Computed values

C4S4Cl2 (space group P1) was studied in rev-vdW-DF2, where its magnetic moment equals 0.0 μB per atom.
Within rev-vdW-DF2, Bi2CaTe2S2 (space group Pnma) is found to have a magnetic moment of 0.0 μB per atom.
Within r2SCAN meta-GGA, Al2PdMg (space group Fm-3m) is found to have a magnetic moment of 0.0 μB per atom.
Within r2SCAN+rVV10, cuprous tetrachloroaluminate (space group P-42c) is found to have a magnetic moment of 0.0 μB per atom.
Within r2SCAN meta-GGA, Ga2Sr3O5Cl2 (space group I4/mmm) is found to have a magnetic moment of 0.0 μB per atom.
HfRhPd2 (space group P4/mmm) was studied in r2SCAN meta-GGA, where its magnetic moment equals 0.0 μB per atom.
Within r2SCAN meta-GGA, TlCu2Te2 (space group I4/mmm) is found to have a magnetic moment of 0.0 μB per atom.
Within DFT (PBE), Ti3PO2 (space group Cmcm) is found to have a magnetic moment of 0.0 μB per atom.